First-principles data

* Mo(110), with half a layer of O in threefold hollows (2×1), Cl atom (bonded to Ta; Cl-Ta 2.26 Å; one of 2 alike) of intact adsorbed TaCl5, coverage 0.89 per nm²: RPBE ΔSCF on r2SCAN+rVV10 geometries (remark: not checked against measurements; at best metastable, as a reacted form is lower) ΔEB(Cl 2p3/2) + Φ(adsorbate-free surface), relative to the average over 5 Cl bonded to Ta in gaseous TaCl5 -2.03 eV
* otherwise clean GaP(001)-2×4 with mixed dimers, reaction AsH2C(CH3)3(g) + Cl* → AsHC(CH3)3* + HCl(g) (exchange with a surface group; the molecule's H atom bonds to the surface group's Cl atom, and the rest of the molecule stays on the surface) at a surface Ga atom, a neighbouring P bears H, 2.36 nm² cell: transition-state theory on rev-vdW-DF2//r2SCAN+rVV10 (remark: not checked against measurements; the barrier may be largely the molecule's release from another site; the products lie above the transition state) log10 k for the surface reaction of the adsorbed reactant (k in s⁻¹, 400 °C) 5.5, log10 k for the surface reaction of the adsorbed reactant (k in s⁻¹, 550 °C) 6.8, log10 k for the surface reaction of the adsorbed reactant (k in s⁻¹, 700 °C) 7.7
* 3C-silicon carbide in No. 216, substitutional Sn impurity at the Si site complexed with a Si monovacancy, in the lowest form on its migration path: DD-r2SCAN (remark: not checked against measurements) relaxation volume (charge state +1, electron reservoir at the VBM) -1.9 Å3, relaxation volume in charge state +1 with the Fermi level at the conduction band minimum -2.2 Å3
* zinc blende cadmium telluride, substitutional Sb impurity at the Cd site: DD-RSH-CAM (remark: a lower state may be missing) ZPL for capture of a valence-band hole (initial charge state 0) 1.53 eV, Franck–Condon shift for hole capture at charge 0 0.60 eV, average vibrational quantum for hole capture by a center of charge 0 9 meV, lower-bound Huang-Rhys factor for capture of a hole by the defect with charge 0 68.6, classical barrier for nonradiative hole capture in charge state 0 0.37 eV, peak emission energy Eem for hole capture at charge 0 (if radiative) 0.94 eV